r²SCAN gives a H_i-Sn_Hf pair in m-HfO2 (spin magnetic moments of 1 and 0 μB in charge states -2 and -3, respectively) (remark: one charge is never the lowest (negative U); the pair isn't bound at some charges; the host also self-traps holes; such values missed their lab check) a full width at half maximum of the emission band at 0 K for hole capture at charge -3 of 0.48 eV.
HISS predicts that F on O's site next to interstitial H in alpha-Al2O3 (space group R-3c) (net spin 1 μB at charge +3 and 0 μB at charge +2, in a metastable form at charge +3) (remark: the pair isn't bound at some charges; such values missed their lab check) has a 0 K emission peak width (FWHM) for capture of a CBM electron by the +3 charge state of 0.83 eV.
HSE predicts that a N_i-C_Si pair in diamond cubic Si (space group No. 227) (spin magnetic moments of 1 and 0 μB in charge states 0 and -1, respectively) (remark: such values missed their lab check) has a full width at half maximum of the emission band at 0 K for hole capture at charge -1 of 0.17 eV.
r²SCAN predicts that N_i in baddeleyite (ZrO2) (spin magnetic moments of 0 and 1 μB in charge states +3 and +2, respectively) (remark: such values missed their lab check) has a 0 K emission peak width (FWHM) for capture of a CBM electron by the +3 charge state of 0.61 eV.